{"formula": "monoclinic HfO2", "sg": "P21/c", "case": "Al on Hf's site next to Y on Hf's site", "xc": "r2SCAN", "binding energy Eb (energy cost of separating the pair) for Al(Hf)[−] + Y(Hf)[−] ⇌ (Al(Hf)-Y(Hf))[2−] [eV]": 0.09}